First-principles data

compound; system; theory; remark; quadrupole coupling C_Q of ⁶⁷Zn [MHz]; field-gradient asymmetry η
amorphous InGaZnO4; "Zn atom (bonded to 5 O; 2.51 Å from the defect) at interstitial H (charge +1; as a hydroxyl; nearest metals Ga at 2.4 Å, Zn at 2.5 Å, Zn at 2.7 Å, Zn at 2.8 Å and Ga at 3.0 Å)"; DFT (r2SCAN); "such values missed their lab check; a learned potential made the glass"; 27.9; 0.41